Computed values

Calculations on Pb3CoLa5 [P6_3/mcm, #193] with r²SCAN yield a largest local moment of 1.12 μ_B, a saturation magnetization of 0.00 T, a magnitude of the spin polarization at the Fermi level of 73 % and an energy of the lowest non-ferromagnetic order relative to the ferromagnetic state of 15 meV per magnetic atom.